First-principles data

Experiment gives CrSi2 (P6222) a = 4.42 Å (γ hP9).
Task: estimate the HSE06+D3 result for C40 CrSi$_{2}$.
Answer: unit-cell parameter a 4.290 angstrom and lattice constant c 6.203 angstrom

When ZnO (P63mc) is measured, the formation enthalpy is -348.28 kJ/mol (zincite, 298 K).
Task: estimate the PBE result for wurtzite ZnO (P63mc).
Answer: E$_{f}$ -1.43 eV/atom